Computed values

With r2SCAN meta-GGA, we obtain for a neutral oxygen vacancy in Ca₂SnO₄ (Pbam, no. 55) a total magnetic moment change ΔM upon vacancy formation of 0.00 Bohr magnetons.
With HSE06 hybrid DFT, we obtain for double perovskite Sr₂AlTaO₆ a min[E_CB2(k) − E_CB1(k)] for k near the CBM (HSE06, up to 5 eV) of 0.00 eV.
Calculations on HgGa₄Sb₄Te (Imm2, no. 44) with the study of doping limits (r2SCAN+rVV10, against HSE06's band edges) yield a VBM-referenced Fermi energy at the hole-doping limit of 0.03 eV and an E_C − E_F at the n-type doping limit of 0.034 eV.
With DD-RSH-CAM with spin-orbit coupling, we obtain for K₃As₂Te₄ (P2₁/c, no. 14) a computed difference between the lowest direct and fundamental band gaps (E_dir − E_g) in DD-RSH-CAM of 0.15 eV.